First-principles data

## zircon-type hafnium silicate, complex formed by O-site F and Hf-site Y, charge -1, spin 1/2, about Cs symmetry, nucleus: Y with 7 O at 2.20 to 2.37 Å and 1 F at 2.34 Å, part of the defect, 4.19 Å from the atom with the most spin
r2SCAN on HSE06 geometries results
remark: this charge is never the stable one
net unpaired spin inside the atomic Voronoi polyhedron: 0.000 electrons

## diamond-cubic germanium (space group Fd-3m), substitutional Cr impurity, at the measured lattice, charge -1, spin 3/2, about C3v symmetry, nucleus: Ge with 3 Ge at 2.42 to 2.46 Å and 1 Cr at 2.46 Å, 2.46 Å from the atom with the most spin, mean of 3 alike
PBEsol on HSE06 geometries results
remark: may be spin-contaminated; sensitive to the k-mesh
net unpaired spin inside the atomic Voronoi polyhedron: -0.055 electrons

## zinc blende GeSi, Si-site Ag, an ordered alloy, charge 0, spin 1/2, about Cs symmetry, nucleus: Ge with 3 Si at 2.35 to 2.40 Å and 1 Ag at 2.51 Å, 4.02 Å from the atom with the most spin
r2SCAN on HSE06 geometries results
remark: not the lowest state that a search found; not HSE06's ground state; may be spin-contaminated; sensitive to the k-mesh
net unpaired spin inside the atomic Voronoi polyhedron: -0.196 electrons

## ferroelectric orthorhombic hafnium oxide, complex formed by Hf-site La and H at an interstitial site, charge -1, spin 1/2, about C1 symmetry, nucleus: La with 8 O at 2.26 to 3.02 Å and 1 H at 2.34 Å, part of the defect, 2.34 Å from the atom with the most spin
PBEsol on HSE06 geometries results
remark: this charge is never the stable one; the electron may be partly the host's own
net unpaired spin inside the atomic Voronoi polyhedron: 0.012 electrons

## 4H-silicon carbide, Si-site Ta, 4H polytype, charge -1, spin 1, on the quasi-cubic site of Si, about C3v symmetry, nucleus: C with 3 Si at 1.86 Å and 1 Ta at 2.21 Å, 2.21 Å from the atom with the most spin
r2SCAN on HSE06 geometries results
net unpaired spin inside the atomic Voronoi polyhedron: 0.042 electrons

## zirconium silicate (space group I4<sub>1</sub>/amd), Si-site Al, charge +1, spin 1, about C2 symmetry, nucleus: Zr with 8 O at 2.06 to 2.30 Å, 2.22 Å from the atom with the most spin, mean of 2 alike
DD-PBE0 on HSE06 geometries results
remark: a lower, rearranged state exists
net unpaired spin inside the atomic Voronoi polyhedron: -0.010 electrons

## diamond cubic Si (space group Fd-3m), Bi on Si's site next to S on Si's site, charge 0, spin 1/2, about Cs symmetry, nucleus: Si with 1 S at 2.33 Å and 3 Si at 2.33 to 2.35 Å, with the most spin, mean of 2 alike
r2SCAN on HSE06 geometries results
remark: probably depends on the cell's size
net unpaired spin inside the atomic Voronoi polyhedron: 0.105 electrons

## wurtzite aluminum nitride, complex formed by Al-site Ti and Al-site Zn, charge -1, spin 1/2, about Cs symmetry, nucleus: Ti with 4 N at 1.90 to 2.10 Å, part of the defect and with the most spin
r2SCAN on HSE06 geometries results
net unpaired spin inside the atomic Voronoi polyhedron: 0.854 electrons

## cubic gallium arsenide, complex formed by As on the Ga site and Ga on the As site, charge -1, spin 1/2, about C3v symmetry, nucleus: Ga with 4 As at 2.45 to 2.46 Å, 9.32 Å from the atom with the most spin
r2SCAN on HSE06 geometries results
remark: this charge is never the stable one
net unpaired spin inside the atomic Voronoi polyhedron: 0.002 electrons

## HfZrO4 (space group Pc), Sc on Hf's site next to Y on Hf's site, polar orthorhombic phase, Hf and Zr in alternate (001) planes, charge -1, spin 1/2, about C1 symmetry, nucleus: Y with 7 O at 2.16 to 2.43 Å, part of the defect, 2.43 Å from the atom with the most spin
DFT-HSE06 results
remark: this charge is never the stable one
net unpaired spin inside the atomic Voronoi polyhedron: 0.005 electrons
PAW-sphere p spin population of the atom: 0.007 electrons
atomic d spin population ρ<sub>d</sub> (PAW sphere): 0.002 electrons
atomic f spin population ρ<sub>f</sub> (PAW sphere): 0.002 electrons

## corundum (alumina), complex formed by Al-site La and Al-site Y, charge +1, spin 1/2, about C1 symmetry, nucleus: La with 10 O at 2.15 to 3.01 Å, part of the defect, 4.1 Å from the atom with the most spin
r2SCAN on HSE06 geometries results
net unpaired spin inside the atomic Voronoi polyhedron: 0.037 electrons

## quartz (silica) (space group P3<sub>2</sub>21), complex formed by Si-site As and Si-site Hf, charge 0, spin 1/2, about C1 symmetry, nucleus: Hf with 5 O at 1.91 to 2.84 Å, part of the defect, 3.24 Å from the atom with the most spin
r2SCAN on HSE06 geometries results
remark: this charge is never the stable one
net unpaired spin inside the atomic Voronoi polyhedron: 0.000 electrons

## rutile tin dioxide, Sn-site Re, charge +2, spin 1/2, about D2h symmetry, nucleus: Re with 6 O at 1.89 to 1.94 Å, part of the defect and with the most spin
DFT-HSE06 results
net unpaired spin inside the atomic Voronoi polyhedron: 0.768 electrons
s-projected spin magnetization within the atom's PAW sphere: 0.012 electrons
PAW-sphere p spin population of the atom: 0.008 electrons
atomic d spin population ρ<sub>d</sub> (PAW sphere): 0.797 electrons

## cubic yttrium oxide, complex formed by O-site F and O-site N, charge -1, spin 1/2, about C1 symmetry, nucleus: F with 4 Y at 2.30 to 2.46 Å, part of the defect, 2.32 Å from the atom with the most spin
r2SCAN on HSE06 geometries results
remark: this charge is never the stable one
net unpaired spin inside the atomic Voronoi polyhedron: 0.091 electrons

## monoclinic zirconia (space group P2<sub>1</sub>/c), complex formed by O-site Cl and O-site N, charge -1, spin 1/2, on the O site with 4 Zr at a mean 2.21 Å and the O site with 3 Zr at a mean 2.09 Å, about C1 symmetry, nucleus: Zr with 6 O at 2.10 to 2.28 Å and 1 Cl at 2.42 Å, with the most spin
r2SCAN on HSE06 geometries results
net unpaired spin inside the atomic Voronoi polyhedron: 0.349 electrons

## A-type lanthanum oxide, complex formed by O-site F and La-site Si, charge +1, spin 1/2, on the O site with 6 La at a mean 2.73 Å, about C1 symmetry, nucleus: La with 7 O at 2.34 to 2.79 Å, 3.85 Å from the atom with the most spin
PBEsol on HSE06 geometries results
remark: this charge is never the stable one; the cell is far too small for this state
net unpaired spin inside the atomic Voronoi polyhedron: 0.009 electrons

## β-silicon nitride, complex formed by Si-site Hf and N-site O, charge 0, spin 1/2, on the N site with 3 Si at a mean 1.73 Å, about Cs symmetry, nucleus: Si with 4 N at 1.73 to 1.74 Å, 4.64 Å from the atom with the most spin
DFT-HSE06 results
remark: this charge is never the stable one
net unpaired spin inside the atomic Voronoi polyhedron: 0.013 electrons
s-projected spin magnetization within the atom's PAW sphere: 0.005 electrons
PAW-sphere p spin population of the atom: 0.007 electrons
atomic d spin population ρ<sub>d</sub> (PAW sphere): 0.001 electrons

## diamond (carbon), complex formed by a substitutional Ge impurity and a substitutional S impurity, charge -1, spin 1/2, about Cs symmetry, nucleus: C with 4 C at 1.53 to 1.59 Å, 4.56 Å from the atom with the most spin
r2SCAN on HSE06 geometries results
net unpaired spin inside the atomic Voronoi polyhedron: 0.018 electrons

## hexagonal gallium nitride, complex formed by Ga-site B and N-site P, charge +1, spin 1/2, about Cs symmetry, nucleus: P with 1 B at 2.15 Å and 3 Ga at 2.25 to 2.26 Å, part of the defect and with the most spin
r2SCAN on HSE06 geometries results
remark: this charge is never the stable one
net unpaired spin inside the atomic Voronoi polyhedron: 0.304 electrons

## cubic indium oxide, In-site vanadium, charge 0, spin 1, on the In site with 6 O at a mean 2.19 Å, about C2 symmetry, nucleus: In with 6 O at 2.14 to 2.23 Å, 3.33 Å from the atom with the most spin, mean of 2 alike
r2SCAN on HSE06 geometries results
net unpaired spin inside the atomic Voronoi polyhedron: 0.006 electrons

## 3C-gallium phosphide, complex formed by P-site Te and H at an interstitial site, charge +1, spin 1/2, about Cs symmetry, nucleus: Ga with 4 P at 2.36 to 2.62 Å, with the most spin
r2SCAN on HSE06 geometries results
remark: this charge is never the stable one
net unpaired spin inside the atomic Voronoi polyhedron: 0.248 electrons

## β-Ga2O3 (space group C2/m), Hf on Ga's site next to interstitial O, charge 0, spin 1/2, on the Ga site with 6 O at a mean 2.00 Å, about C1 symmetry, nucleus: Hf with 7 O at 2.04 to 2.22 Å, part of the defect, 2.08 Å from the atom with the most spin
DFT-HSE06 results
remark: this charge is never the stable one
net unpaired spin inside the atomic Voronoi polyhedron: -0.013 electrons
s-projected spin magnetization within the atom's PAW sphere: -0.001 electrons
PAW-sphere p spin population of the atom: -0.001 electrons
atomic d spin population ρ<sub>d</sub> (PAW sphere): -0.012 electrons

## BN (space group F-43m), vanadium (V, which isn't a vacancy) on B's site, charge +1, spin 1/2, about D2d symmetry, nucleus: V with 4 N at 1.79 Å, part of the defect and with the most spin
r2SCAN on HSE06 geometries results
net unpaired spin inside the atomic Voronoi polyhedron: 0.923 electrons